Task: estimate the DFT (PBEsol) result for Be2CuGaSe4 (I-42m, No. 121).
Answer: c13 58.22 GPa, c33 113.7 GPa, c44 52.69 GPa, VRH Poisson's ratio 0.275, longitudinal sound velocity vl (polycrystalline) 5.041 km s⁻¹ and transverse sound velocity vt of the polycrystalline aggregate 2.808 km s⁻¹

Task: estimate the DFT (PBEsol) result for wurtz-stannite Ag2CdSiS4 ((010)-plane biaxial strain: +2.4%, cell clamped out of plane) (remark: doubtful).
Answer: total (electronic + ionic) dielectric constant 10.3

Q: What does evGW0@PBEsol give for Sc2InN3 (I4/mmm) (+0.75% biaxial strain in the (001) plane)?
A: The calculated bandgap energy is 1.75 eV.

Task: estimate the DFT (r2SCAN) result for MnSn4 (Fmmm).
Answer: transverse sound velocity vt of the polycrystalline aggregate 1.933 km s⁻¹ and θD from the mean sound velocity 218.5 K

Task: estimate the MS1 result for FrNa2TaO4 (I-42m, No. 121).
Answer: V/N 18.8 Å³ per atom

Task: estimate the r2SCAN+D4 result for BeCd4Se3Te2 (Imm2, No. 44) (remark: doubtful).
Answer: relative permittivity εr (electronic contribution, averaged over directions) 6.883 and zero-frequency electronic refractive index (directional average) 2.624

Task: estimate the DFT (r2SCAN) result for ordered Ba0.5Ca0.5Pd2Zn2 (Cmmm, No. 65).
Answer: longitudinal sound velocity vl (polycrystalline) 3.784 km s⁻¹, transverse sound velocity vt of the polycrystalline aggregate 1.648 km s⁻¹ and θD from the mean sound velocity 204.3 K

Task: estimate the DFT (LDA) result for CaMg2Sb2 (P-3m1).
Answer: wavenumber of the lowest-lying optical phonon at the Brillouin zone centre (negative if imaginary) 79.77 cm⁻¹

Task: estimate the DFT (r2SCAN) result for NaKSeS (P3m1).
Answer: E_form -0.96 eV atom⁻¹

Task: estimate the DFT (r2SCAN) result for MgCN2 (I-4m2, No. 119).
Answer: V/N 13.9 Å³ per atom

Q: What does HSE06+D3(BJ) give for OsHBr6 (C2/m) (at 2 GPa)?
A: The maximum local spin moment is 1.945 μ_B.

Task: estimate the DFT (r2SCAN) result for ordered BaYAgSTe0.5Se1.5 (Cm, No. 8).
Answer: V/N 26.9 Å³ per atom

Task: estimate the DFT (r2SCAN) result for ordered Mg0.5Hg0.5S0.25Se0.75 (P3m1, No. 156).
Answer: V/N 27.0 Å³ per atom

Q: What does hybrid DFT (HSE06) give for Cs2BaCl2Br2 (I4/mmm, No. 139)?
A: The calculated direct band gap is 5.413 eV.

Q: What does DFT (r2SCAN) give for TiRhAu (C2/c, No. 15)?
A: The wavenumber of the lowest-lying optical phonon at the Brillouin zone centre (negative if imaginary) is 65.44 cm⁻¹.

Task: estimate the G0W0+BSE result for Al2ZrO5 (Cmcm, No. 63) (+1% (001) biaxial strain).
Answer: binding energy of the lowest zero-momentum exciton 1.212 eV, EX (lowest bright state) 6.110 eV and n at 589 nm including e–h interaction 1.898

Task: estimate the DFT (PBEsol) result for ordered Ga1.5Al0.5O3 (R-3, No. 148).
Answer: E_form -2.18 eV atom⁻¹

Task: estimate the r2SCAN+D3(BJ)-ATM result for ScIr2AgB2 (Cmmm, No. 65).
Answer: calculated bandgap energy 0.00 eV

Task: estimate the DFT (PBEsol) result for In5N3P2 (R-3m, No. 166).
Answer: ρ 7.255 g/cc, mean nearest-neighbour distance 2.460 Å, unit-cell parameter a 3.469 Å, unit-cell edge length c 44.68 Å and average nearest-neighbor distance at the 6-coordinate P site 2.671 Å

Task: estimate the MACE-MPA-0 (machine-learned potential) result for ZrPt6Si4 (P-6m2, No. 187).
Answer: polycrystalline shear modulus in the Voigt-Reuss-Hill approximation 38.08 GPa, E_Hill 107.2 GPa, c11 251.0 GPa, c12 186.3 GPa, c13 162.5 GPa and c33 224.8 GPa

Task: estimate the hybrid DFT (HSE06) result for CuInSTe (I2_12_12_1, No. 24).
Answer: calculated direct band gap 0.795 eV

Task: estimate the DFT (LDA) result for Ge5S2Se2Te (R3m) (remark: doubtful: it relaxed to a cell whose proportions differ from the given one's by over 8%).
Answer: electron band mass 0.12 m0

Task: estimate the DD-r2SCANH result for BaHfN2O8 (C2/m).
Answer: calculated bandgap energy 6.80 eV

Q: What does DFT (r2SCAN) give for beta-Al2TiO5 (-1% uniaxial deformation along [001])?
A: The strain-induced change in total energy is 0.785 meV atom⁻¹ and the applied uniaxial stress (σ > 0 for tension) is -2.512 GPa.